Simulation summary

the gas-phase reaction Mo(NtBu)2H(StBu) → Mo(NtBu)2 + tBuSH; transition-state theory on PBE0-D3(BJ) (remark: not checked against measurements; the saddle lies below the separated products; a ground state's spin is unsure; the products need a change of spin); lg(k∞/s⁻¹) at T = 200 °C: -12.0; lg(k∞/s⁻¹) at T = 300 °C: -6.3; lg(k∞/s⁻¹) at T = 400 °C: -2.3
the gas-phase reaction ZrCl3(NHEt) → ZrCl3(NH2) + C2H4; transition-state theory on r2SCAN-D4//PBE0-D3(BJ) (remark: not checked against measurements); lg(k∞/s⁻¹) at T = 200 °C: -18.3; lg(k∞/s⁻¹) at T = 300 °C: -12.6; lg(k∞/s⁻¹) at T = 400 °C: -8.7
the gas-phase reaction AsH2Me → AsH + CH4; transition-state theory on ωB97M(2)//PBE0-D3(BJ) (remark: not checked against measurements; the products need a change of spin); lg(k∞/s⁻¹) at T = 200 °C: -9.5; lg(k∞/s⁻¹) at T = 300 °C: -5.5; lg(k∞/s⁻¹) at T = 400 °C: -2.6
the gas-phase reaction InCl2(NEt2) → InHCl2 + EtN=CHMe; transition-state theory on PBE0-D3(BJ) (remark: not checked against measurements); lg(k∞/s⁻¹) at T = 200 °C: -3.1; lg(k∞/s⁻¹) at T = 300 °C: -0.3; lg(k∞/s⁻¹) at T = 400 °C: 1.7
gas-phase reaction Sb(OiPr)3 → SbH(OiPr)2 + Me2CO; transition-state theory on ωB97M-V//PBE0-D3(BJ) (remark: not checked against measurements); lg(k∞/s⁻¹) at T = 200 °C: -6.4; lg(k∞/s⁻¹) at T = 300 °C: -2.9; lg(k∞/s⁻¹) at T = 400 °C: -0.5
gas-phase reaction GeH3(tBu) → GeH4 + Me2C=CH2; transition-state theory on CCSD(T)//PBE0-D3(BJ) (remark: not checked against measurements); lg(k∞/s⁻¹) at T = 200 °C: -31.3; lg(k∞/s⁻¹) at T = 300 °C: -23.4; lg(k∞/s⁻¹) at T = 400 °C: -17.9
gas-phase reaction Si(iPr)4 → SiH(iPr)3 + propene; transition-state theory on ωB97M(2)//PBE0-D3(BJ) (remark: not checked against measurements); lg(k∞/s⁻¹) at T = 200 °C: -27.2; lg(k∞/s⁻¹) at T = 300 °C: -20.1; lg(k∞/s⁻¹) at T = 400 °C: -15.0
gas-phase reaction Ta(iBu)Cl4 → TaHCl4 + Me2C=CH2; transition-state theory on CCSD(T)//PBE0-D3(BJ) (remark: not checked against measurements; the saddle lies below the separated products); lg(k∞/s⁻¹) at T = 200 °C: 3.0; lg(k∞/s⁻¹) at T = 300 °C: 4.8; lg(k∞/s⁻¹) at T = 400 °C: 6.0
gas-phase reaction TeH(nPr) → TeH2 + propene; transition-state theory on ωB97M-V//PBE0-D3(BJ) (remark: not checked against measurements; spin-contaminated); lg(k∞/s⁻¹) at T = 200 °C: -9.6; lg(k∞/s⁻¹) at T = 300 °C: -5.4; lg(k∞/s⁻¹) at T = 400 °C: -2.4
gas-phase reaction SiMe(OMe)3 → SiHMe(OMe)2 + HCHO; transition-state theory on ωB97M(2)//PBE0-D3(BJ) (remark: not checked against measurements); lg(k∞/s⁻¹) at T = 200 °C: -21.7; lg(k∞/s⁻¹) at T = 300 °C: -15.7; lg(k∞/s⁻¹) at T = 400 °C: -11.4
gas-phase reaction PH2(NEtMe) → PH2(NHMe) + C2H4; transition-state theory on ωB97M(2)//PBE0-D3(BJ) (remark: not checked against measurements); lg(k∞/s⁻¹) at T = 200 °C: -18.9; lg(k∞/s⁻¹) at T = 300 °C: -13.3; lg(k∞/s⁻¹) at T = 400 °C: -9.3
gas-phase reaction Si(nBu)Cl3 → SiHCl3 + C4H8, C4H8: 1-butene; transition-state theory on ωB97M(2)//PBE0-D3(BJ) (remark: not checked against measurements); lg(k∞/s⁻¹) at T = 200 °C: -22.8; lg(k∞/s⁻¹) at T = 300 °C: -16.5; lg(k∞/s⁻¹) at T = 400 °C: -12.1